crystal & space group & case & expt. & theory & remark & result \\
\hline
NdBr$_{2}$Cl (100) & Pm, No. 6 & - & - & r2SCAN+rVV10 & - & surface energy γ 0.24 J m-2 \\
Ti3C2 & P-3m1 & (10-12) surface & - & r²SCAN & - & WF 3.80 eV \\
ordered MgSiAs$_{0.5}$P$_{1.5}$ & C2, No. 5 & - & - & Boltzmann equation in r2SCAN & - & fraction of the phonon thermal conductivity carried by interband tunneling at 300 K (r2SCAN BTE) 0.54 %; lattice thermal conductivity anisotropy ratio κ$_{max}$/κ$_{min}$ at 300 K (BTE, r2SCAN) 1.21; worst-direction phonon thermal conductivity k$_{ph}$ at 300 K (Boltzmann transport, r2SCAN) 18.41 W/m-K; r2SCAN Boltzmann-equation mean phonon linewidth relative to frequency at 300 K 0.62 %; directionally averaged lattice thermal conductivity κ$_{L}$ at 300 K from the r2SCAN phonon BTE 19.90 W/m-K \\
lithium perchlorate (112) & Cmcm, No. 63 & - & - & r2SCAN+rVV10 & - & surface energy γ 0.29 J m-2 \\
MnNi$_{5}$ & Cmmm, No. 65 & - & - & r2SCAN+DMFT at 600 K with a fixed double counting & - & resistivity change with the assumed scattering rate scaled by 0.1 33 %; S²σ (paramagnetic, DMFT, T = 600 K) 0.2 μW/(cm K²); paramagnetic-state electron thermal conductivity at 600 K from dynamical mean-field theory 30.4 W/m-K \\
Zr3Ge2 & P4/mbm & - & - & r²SCAN & - & net spin moment 0.00 μ_B/atom \\
In2CS & I-42d & - & - & HISS & - & theoretical E$_{g}$ (HISS) 1.92 eV; theoretical excess of the smallest direct bandgap over the fundamental bandgap at the HISS level 0.00 eV \\
B1 calcium polonide & - & - & - & r²SCAN & - & BTE-calculated LTC along the a axis at 300 K using r2SCAN 8.06 W/m-K; κ$_{lat}$,b (300 K, BTE, r2SCAN) 8.06 W/m-K; c-axis lattice thermal conductivity at 300 K from the Boltzmann transport equation with r2SCAN 8.06 W/m-K; thermal-conductivity-weighted median phonon mean free path at 300 K from r2SCAN BTE calculations 72.1 nm; directionally averaged lattice thermal conductivity κ$_{l}$ at 300 K for a monoisotopic composition (Peierls–Boltzmann equation, r2SCAN) 8.08 W/m-K; four-phonon contribution to the total scattering rate of heat-carrying phonons at 300 K (BTE, r2SCAN) 19.6 % \\
CdSbAs & R3m, No. 160 & - & - & r2SCAN, intrinsic part, bands filled at 300 K & - & spin Hall conductivity σ$_{SH}$ from the r2SCAN meta-GGA 313 ħ/e S/cm; σ$_{SH}$ (r2SCAN, spin ∥ spin current) 292 ħ/e S/cm \\
LiScO2 & R-3m & - & - & r²SCAN & - & K$_{0}$ 117 GPa \\
Y$_{3}$Co$_{2}$B$_{2}$N$_{3}$ & I4/mmm, No. 139 & - & - & r²SCAN & - & K$_{0}$ 199 GPa \\
TiTe$_{5}$ & Cmcm, No. 63 & - & - & rev-vdW-DF2 & - & density 6.03 g cm⁻³; formation energy ΔE$_{cp}$ relative to the most competing phases 9 meV/atom; DOS at the Fermi level 0.21 per eV per atom \\
Sc$_{2}$GeTe$_{4}$ & C2/m, No. 12 & - & - & r2SCAN+rVV10 & - & average sound velocity v$_{m}$ 2.38 km/s; highest acoustic velocity v$_{max}$ over all propagation directions 3.88 km/s; slowest speed of sound in any crystal direction 1.93 km/s; Z$_{ac}$ (polycrystalline) 20.3 MRayl; amorphous limit of the lattice thermal conductivity at 300 K from the Cahill model 0.45 W/m-K \\
SrCoRuO$_{3}$(O$_{2}$) & P2$_{1}$/c, No. 14 & - & - & r2SCAN+U & - & site magnetic moment (max.) 2.45 μB; magnetisation μ$_{0M}$ 0.00 T; energy gain of the FM state over the most stable alternative spin configuration -32 meV per magnetic atom \\
In6TeO12 & R-3 & - & - & HSE06 & - & theoretical E$_{g}$ 2.89 eV \\
ordered Cd$_{0.25}$Zn$_{0.75}$Te & P$\bar{4}$3m, No. 215 & - & - & TASK & - & theoretical smallest vertical gap minus fundamental gap at the TASK level 0.00 eV \\
Mg$_{3}$Ga$_{2}$S$_{6}$ & R3, No. 146 & - & - & r2SCAN+rVV10 & - & cell volume per atom 22.7 Å3/atom \\
Na$_{2}$Mg$_{5}$Si$_{4}$O$_{14}$ & P$\bar{1}$, No. 2 & - & - & r2SCAN+U & - & cell volume per atom 11.5 Å3/atom \\
Ba$_{3}$ZnIn & Cmcm, No. 63 & - & - & isotropic Eliashberg theory in r2SCAN & - & T$_{c}$ (iso. Eliashberg, r2SCAN, incl. any SOC correction) 0.0 K \\
Lu$_{3}$Al (10$\bar{1}$2) & P6$_{3}$/mmc, No. 194 & - & - & r²SCAN & - & WF 3.29 eV \\
ordered Mg$_{0.25}$Cd$_{0.25}$Zn$_{0.5}$S & Pc, No. 7 & - & - & TASK & - & theoretical smallest vertical gap minus fundamental gap at the TASK level 0.00 eV \\
8H-silicon carbide (0001) & P6$_{3}$mc, No. 186 & - & SiC (phase not stated): mean surface energy = 2.8 J/m² (ceramic) & r²SCAN & may be polar & surface energy γ 4.27 J m-2 \\
lanthanum tritelluride & Cmcm, No. 63 & - & - & rev-vdW-DF2 & - & cell volume per atom 32.1 Å3/atom \\
Ni2GeO4 & Fd-3m & temperature: 300, mass of: Ni, mass: 24.3 & - & Boltzmann equation in r2SCAN+U, with Ni's mass set to 24.3 & - & average frequency-normalised phonon broadening at 300 K from Boltzmann transport in r2SCAN+U with a modified mass for one element 0.60 %; coherence fraction κ$_{C}$/κ$_{L}$ at 300 K (r2SCAN+U, BTE, one element's mass changed) 2.00 %; four-phonon scattering fraction for heat-carrying phonons at 300 K (BTE, r2SCAN+U, one element's mass changed) 3.0 %; phonon mean free path at 50% cumulative lattice thermal conductivity at 300 K (BTE, r2SCAN+U, one element's mass changed) 101.0 nm \\